Simulation summary

Q: What does LDA give for InKC$_2$O$_6$ (R$\bar{3}$)?
A: The volume is 12.6 Å³ per atom.